First-principles data

When the reaction N-H* + SiMe3(NMe2) → N-SiMe3* + HNMe2 (SiMe3(NMe2) = (dimethylamino)trimethylsilane) on α-cristobalite SiO2(101) with 4.9 NH2 per nm² (1.63 nm² cell, gas at 10 Pa) is calculated with transition-state theory on optB88-vdW//r²SCAN+rVV10 (remark: r2SCAN+rVV10 missed its lab check on sticking probabilities; the slab has a lower form; the surface is metastable, as it has a lower form), the log10 of the net rate per site in s⁻¹ at 150 °C, ignoring competing reactions is -9.1, the log10 of the net rate per site in s⁻¹ at 250 °C, ignoring competing reactions is -7.9, the log10 of the net rate per site in s⁻¹ at 350 °C, ignoring competing reactions is -7.0 and the log10 of the net rate per site in s⁻¹ at 450 °C, ignoring competing reactions is -6.4.
We ran transition-state theory on r²SCAN+rVV10 on the reaction Ru(EtCp)* + H2 → RuH* + EtCpH on amorphous Si3N4 with 4.3 NH2 and 4.3 NH per nm², carrying the product of N-H* + Ru(EtCp)2 → N-Ru(EtCp)* + EtCpH (at a gas pressure of 10 Pa, in a 1.16 nm² simulation cell) (remark: not checked against measurements; a structure isn't fully relaxed; its edge-sharing tetrahedra may be unusually reactive; one patch of a glass that a learned potential made; the precursor's own reaction is doubtful; the product can fall back, so it assumes a further step that takes 1 s; the slab has a lower form; with estimated vibrations) and found that its log10 of the net rate per site in s⁻¹ at 150 °C, ignoring competing reactions is -19.2, its log10 of the net rate per site in s⁻¹ at 250 °C, ignoring competing reactions is -17.7, its log10 of the net rate per site in s⁻¹ at 350 °C, ignoring competing reactions is -16.7 and its log10 of the net rate per site in s⁻¹ at 450 °C, ignoring competing reactions is -14.6.